4-layer GaS stack in AbbA BccB CaaC AccA stacking order, stacking notation starts at the bottom, capitals mark anions; LDA (remark: not checked against measurements); interlayer spacing between layers 1 and 2 from the bottom (nearest atomic planes) 3.014 Å; interlayer spacing between layers 2 and 3 from the bottom (nearest atomic planes) 3.013 Å; interlayer spacing between layers 3 and 4 from the bottom (nearest atomic planes) 3.060 Å